First-principles data

Calculations on ordered Ta0.75Nb0.25Co2Ga (Pm-3m) (ferromagnetic order) with DFT-LDA yield a DOS near EF (about ±0.4 eV) of 0.838 states/eV per atom, a spin polarization around the Fermi energy of -6.94 % and a maximum local spin moment of 0.631 μB.